r²SCAN run on HgY2O4 (space group C2/m, no. 12) finished: density = 7.08 g/cm³, energy above competing phases = -16 meV/atom, cohesive energy = 5.76 eV/atom
an index that was given by hand run on Ru3ZnSi2 (space group P-3m1), gap: HSE06 (remark: with an index that was given by hand) finished: mask's difference in best focus between two pitches = 10.8 nm, thickness for an optical density of 3 at 193 nm = 81 nm, contrast of the mask's dense lines = 100 %, film's refractive index n at 193 nm = 4.00, film's extinction coefficient k at 193 nm = 1.19
r²SCAN run on Be3Ti5 (space group P4/mmm, no. 123) finished: energy of formation = -0.1 eV per atom
r²SCAN+U run on NiNa3O3 (space group P-1, no. 2) (remark: without scattering by spins) finished: lattice thermal conductivity along a at 300 K by the Boltzmann equation in r2SCAN+U = 2.45 W/(m K), lattice thermal conductivity along b at 300 K by the Boltzmann equation in r2SCAN+U = 2.95 W/(m K), lattice thermal conductivity along c at 300 K by the Boltzmann equation in r2SCAN+U = 2.73 W/(m K), lattice thermal conductivity in its best direction at 300 K by the Boltzmann equation in r2SCAN+U = 3.01 W/(m K), mean lattice thermal conductivity with one isotope of each element at 300 K by the Boltzmann equation in r2SCAN+U = 2.73 W/(m K)
r²SCAN run on Al4GaAgS8 (space group P-42m, no. 111) finished: net moment = 0.0 μB per atom
MPB, on r²SCAN+rVV10 with the gap of HSE06 run on Zn4TeSe2S (space group I-42m, no. 121) finished: shortest wavelength at which a waveguide's dispersion is anomalous = 753 nm
r²SCAN run on Cd2Ba3Li5 (space group P4/mbm, no. 127) finished: bulk modulus = 15 GPa
r²SCAN run on Sc4SiN3 (10-10) surface (space group P63/mmc, no. 194) finished: surface energy = 1.5 J/m²